Mo2AlRh in P4/mmm, tetragonal; optB88-vdW; formation energy from the elements: -0.3 eV/atom
BaRh2Sn2 in I4/mmm; vdW-DF-cx (remark: doubtful: it includes the strain energy of another functional's geometry); formation energy from the elements: -0.6 eV/atom
cubic indium sesquioxide; HSE (remark: doubtful: it includes the strain energy of another functional's geometry); formation energy from the elements: -1.6 eV/atom [lab value: formation enthalpy = -221.3 kcal/mol (298 K)]
LiInO2 in I41/amd; r²SCAN; formation energy from the elements: -2.0 eV/atom
SnGeO4 in I41md; SCAN+rVV10 (remark: doubtful: it includes the strain energy of another functional's geometry); formation energy from the elements: -1.9 eV/atom
CaPdRhGe2 in I-4m2; MS-B86bl; formation energy from the elements: -0.8 eV/atom
W3NbC4 in Amm2; GGA-PBEsol; formation energy from the elements: -0.2 eV/atom
TiMo2SnS8 in P2/m, monoclinic; DFT-LDA (remark: doubtful: it includes the strain energy of another functional's geometry); formation energy from the elements: -0.8 eV/atom
Sn4AsI5 in C2/m, monoclinic; rev-vdW-DF2; formation energy from the elements: -0.6 eV/atom
CsNa5H4F2 in Cmmm; GGA-PBEsol; formation energy from the elements: -0.9 eV/atom
ZrNbW4 in F-43m; HSE (remark: doubtful: it includes the strain energy of another functional's geometry); formation energy from the elements: 0.0 eV/atom
Y2ZnSnN4 in Pm, monoclinic; MACE-MPA-0+D3(BJ) (machine-learned potential); formation energy from the elements: -0.8 eV/atom